With PBEsol, we obtain for the β-cristobalite silica(110) surface (space group I-42d, tetragonal) (8.8 Å film) a surface energy per unit area of 2.04 J/m^2. Measurements on SiO2 (amorphous) find a mean surface energy of 0.26 J/m² (siloxane (Si-O-Si) surface).